Computed values

one CO molecule on free-standing graphene with a hexavacancy formed by removing one six-membered ring, dissociated and chemisorbed | RPBE-D3(0) on r²SCAN+rVV10 geometries (remark: one such state, which may not be the lowest; the spin state depends on the k-mesh) | total magnetic moment 2 μB | largest counter-aligned local moment, magnitude within its PAW sphere 0.48 μB | magnitude of the largest atomic moment in its PAW sphere 0.72 μB
(2×1) reconstruction of clean Si(001), reaction Ge2H6(g) → Ge2H5* + H* (dissociative adsorption) at facing atoms of two dimer rows (bare Si and bare Si), 2.36 nm² cell | HSE06-D3(BJ)//r²SCAN+rVV10 (remark: not checked against measurements) | reactant adsorption energy (negative if bound) -0.91 eV
non-crystalline In–Ga–Zn oxide with [In]:[Ga]:[Zn] = 5:1:3, In atom (bonded to 5 O and 1 H; to 6 O without the defect; 2.24 Å from the defect) at an O vacancy holding one H (charge +1; as H on metal; the missing O was bonded to 3 In and 1 Zn; nearest metals Zn at 1.9 Å, In at 2.1 Å, In at 2.2 Å, In at 2.8 Å and Zn at 3.0 Å) | HSE06 on r²SCAN geometries (remark: such values missed their lab check, which had only other elements; a learned potential made the glass) | ¹¹⁵In C_Q 167 MHz
Ni(CH2CHCH2)Cp adsorbed on Si-terminated NiSi2(111) precovered with 5.2 CH2CHCH2 per nm², 1.15 nm² cell | rev-vdW-DF2 (remark: this method missed its lab check on clean surfaces; the search may have missed a lower arrangement of the layer) | formation energy against Ni(CH2CHCH2)Cp(g) -0.57 eV